Calculated properties

r2SCAN+rVV10 gives Pm-3m PrHg(110) on Fm-3m RbF(100) a shortest film–substrate distance of 2.41 Å and an interfacial dipole of 3.47 eV. r2SCAN+rVV10 predicts that Pm-3m NiAl(111) on Cmcm AgCuS(100) has a shortest film–substrate distance of 2.20 Å and an interfacial dipole of -0.411 eV.